| Crystal | Theory | Remark | Result |
|---|---|---|---|
| amorphous Te0.47Ge0.21As0.18Se0.14 | r²SCAN with HSE06's shift | a learned potential made the glass; this method failed a lab check: Tauc gap, between like materials | calculated optical gap E_opt from Tauc extrapolation 0.770 eV |
| amorphous Fe65Co24B11 | r2SCAN meta-GGA | a learned potential made the glass | isochoric specific heat capacity from harmonic phonons at 100 K 0.234 J/g·K; isochoric specific heat capacity from harmonic phonons at 150 K 0.327 J/g·K; isochoric specific heat capacity from harmonic phonons at 200 K 0.380 J/g·K; isochoric specific heat capacity from harmonic phonons at 250 K 0.411 J/g·K; isochoric specific heat capacity from harmonic phonons at 300 K 0.430 J/g·K; isochoric specific heat capacity from harmonic phonons at 400 K 0.452 J/g·K |
| amorphous Ta63Si24La13 oxide | r²SCAN+rVV10 | a learned potential made the glass | isochoric specific heat capacity from harmonic phonons at 100 K 0.143 J/g·K; isochoric specific heat capacity from harmonic phonons at 150 K 0.209 J/g·K; isochoric specific heat capacity from harmonic phonons at 200 K 0.260 J/g·K; isochoric specific heat capacity from harmonic phonons at 250 K 0.300 J/g·K; isochoric specific heat capacity from harmonic phonons at 300 K 0.330 J/g·K; isochoric specific heat capacity from harmonic phonons at 400 K 0.373 J/g·K |
| amorphous Se0.329Sb0.22S0.201Si0.13Ge0.12 | HSE06 hybrid DFT | a learned potential made the glass | calculated Eg (without band tails) 2.114 eV |
| amorphous W0.64Ta0.36 | r2SCAN meta-GGA | a learned potential made the glass; some cells are partly ordered; this method failed its lab check | thermal conductivity at 600 K 11.1 W/(m·K) |
| amorphous Sb53Te47 | r²SCAN+rVV10 | a learned potential made the glass | ρ 5.942 g/cm^3; Young's modulus 22.969 GPa; average coordination number 2.755; mean bond length ⟨d⟩ 2.905 Å; formation energy 0.035 eV per atom |
| amorphous Hf79Ta21 oxide | r²SCAN+rVV10 | a learned potential made the glass; this method failed its lab check; its conductivities tend to be low | thermal conductivity (Allen-Feldman, 300 K) 0.787 W/(m·K); thermal diffusivity a (T = 300 K) 0.321 mm²/s |
| amorphous silicon lanthanum oxynitride (Si0.89La0.11O1.391N0.37) | r²SCAN+rVV10 | a learned potential made the glass; this method failed its lab check; its conductivities tend to be low | 600 K thermal conductivity by the Allen-Feldman (AF) method 1.07 W/(m·K) |